DFT results

Within B3LYP-D4/C-PCM, the first intermediate in the aqueous cleavage of the Si-O bond of Si(OH)3-OAl(OH)2(H2O) (a cluster model of a silicate of Al) by HF (3 further explicit waters, etchant at 1 mol/L, associative path; at this point: adduct) is found to have a distance between the central Si and the leaving O of 1.636 Å, an interatomic distance between Si and F in the new bond of 1.831 Å and an angle between the newly bound group and the leaving group at the reaction center of 90 deg.

Within rev-vdW-DF2//r2SCAN+rVV10, the reaction O-H* + MoOCl4 → O-MoOCl3* + HCl on amorphous Al2O3 with 7.2 OH per nm² (1.11 nm² cell) (remark: r2SCAN+rVV10 missed its lab check on barriers; includes a surface proton's move; one patch of a glass that a learned potential made; other bonds change too; the slab has a lower form) is found to have an activation barrier from the adsorbed state of 0.32 eV.